DFT results

1. short-circuited TiN(111)/Hf0.5Zr0.5O2(001)/TiN(111) capacitor with a polar Pca2_1 film and N-terminated electrodes, 8 cation planes thick, ordered alloy, rock-salt TiN strained to fit the film, abrupt single-domain model, polarization counted from cubic fluorite, with 1 O added for each outermost cation at its top interface, polarized toward the top interface: r²SCAN+rVV10 (remark: not checked against measurements; an electrode reconstructed) P_⊥(mid-film)/P_⊥(bulk) 102 %
2. amorphous In-Ga mixed oxide with a molar In-to-Ga ratio of 1:2, O atom (bonded to 3 In and 1 Ga; 3.75 Å from the defect) at an O vacancy (charge +2; the missing O was bonded to 2 In and 1 Ga; nearest metals Ga at 2.0 Å, In at 2.1 Å, In at 2.5 Å, In at 3.0 Å and In at 3.2 Å): r²SCAN (remark: such values missed their lab check; a learned potential made the glass; the sign means little, as η is near 1) nuclear quadrupole coupling constant C_Q of ¹⁷O 5.20 MHz, electric-field-gradient (EFG) asymmetry η 0.91
3. amorphous HfSiO4, reaction Si-O + H2S → Si-SH + H-O of one molecule with one Si-O bond, at one 1.62 Å bond picked as typical, with the attacked Si bonded to 4 O, and the leaving O to 2 Si at an angle of 138° to the bond: rev-vdW-DF2 on r²SCAN+rVV10 geometries (remark: the same calculation in r2SCAN+rVV10 missed its lab check on reaction energies; a learned potential made the glass; other bonds change too; the search is unsure in glasses with a metal) Δ_rE relative to the infinitely separated molecule and glass, negative if exoergic 0.65 eV
4. amorphous Ga-Zn mixed oxide with a molar Ga-to-Zn ratio of 5:1, O atom (bonded to 3 Ga at 1.83 to 2.04 Å), pristine, quenched model 7: HSE06 on r²SCAN geometries (remark: such values missed their lab check; a learned potential made the glass) nuclear quadrupole coupling constant C_Q of ¹⁷O 7.03 MHz
5. CH3CH(CH3)OH* → CH3CH(CH2)OH* + H* on Ir(111) at a MeCp precoverage of 1.9 nm⁻², slab cell with a surface area of 1.61 nm²: harmonic transition-state theory on RPBE//rev-vdW-DF2 (remark: any barrier to entering the layer is left out; may be too fast, as any rise to the separated fragments isn't counted) log10(reaction probability per collision from the gas) at 300 °C, site blocking by the layer ignored -18.2
6. a single F adatom on monolayer 1T-PtS2: r²SCAN+rVV10 (remark: this method missed its lab check on barriers) lowest-barrier direction's hop activation energy 0.655 eV
7. polar orthorhombic (Pca21) ZrO2 with Ba on 6.25% of the cation sites and compensating vacancies on 3.12% of the O sites, film constrained in plane to the (111) net of the polar phase, biaxially strained by 0%, own lowest-energy orientation, alloy modeled by one Zr30Ba2O62 SQS: r²SCAN+rVV10 volume/cation 34.53 Å^3, mean in-plane stress (tensile positive) -0.2 GPa
8. amorphous-phase SrTiO3, reaction Ti-O + NH3 → Ti-NH2 + H-O of one molecule with one Ti-O bond, at one 1.77 Å bond between the attacked Ti (bonded to 5 O) and the leaving O (bonded to 1 Ti and 3 Sr, at 91°, 100° and 147° to the bond), selected for its low transition state: transition-state theory on r²SCAN+rVV10 (remark: not checked against measurements; a learned potential made the glass; other bonds change too; includes the molecule's move from another atom, where it may react more easily; the attacked bond doesn't fully break; no tunnelling or back reaction) log10 of the pre-exponential factor in s⁻¹ at 25 °C, including the zero-point contribution 15.2, log10 of the pre-exponential factor in s⁻¹ at 400 °C, including the zero-point contribution 14.0, log10 of the pre-exponential factor in s⁻¹ at 900 °C, including the zero-point contribution 13.6